formula, symmetry, case, method, remark, result
VPd2Au2, I4/mmm, -, GGA-PBEsol, -, V/N 15.2 A^3/atom
F5NiRb2, No. 123, -, rMS-RPBEl, -, largest atomic spin magnetic moment 0.889 Bohr magnetons
AsBaGe, -, "(11-20)-oriented slab, about 9 Å thick, with P for the outermost As", GGA-PBEsol, -, density of states within about 0.2 eV of the Fermi energy 0.355 states/eV per atom
CeGaO3 (cerium gallate), No. 62, "(001) facet, 5.4 Å film", GGA-PBEsol, -, net spin moment 0.18 μ_B/atom
Pt2S2SeTe, P21/m, "Br substituting for S (site 1 of 2), 1 in 8", vdW-DF2, doubtful: it includes the strain energy of another functional's geometry, energy of substitution 0.34 eV
GaGe2InTe6, No. 149, -, SCAN+rVV10, -, V/N 30.9 A^3/atom
SiZnZr2, No. 38, -, r2SCAN+rVV10, -, density of states within about 0.4 eV of the Fermi energy 0.588 states/eV per atom
CdMg2O4Zn, No. 123, "neutral v_Mg defect (site 2 of 2), 32-atom cell", PBEsol+D3(BJ), "doubtful: the moment doesn't fit the electron count, so bands are partly filled on this k-mesh", total magnetization of the cell 0.669 Bohr magnetons; largest atomic spin magnetic moment 0.058 Bohr magnetons
ClH2LuO2 (010), No. 11, 6.9 Å film, GGA-PBEsol, -, conduction band minimum below the vacuum level 2.56 eV
CdPSSe2, -, "Sb_Se defect in a sheet, 1 in 12", PET-OMat-S (machine-learned potential), -, energy of substitution 1.58 eV
C5Ti6 (110), No. 12, 4.4 Å film, PET-OMat-S (machine-learned potential), -, γ_surf 2.60 J m-2
Mg3Se2Te, Cc, -, r2SCAN+rVV10, -, effective mass of electrons 0.20 mₑ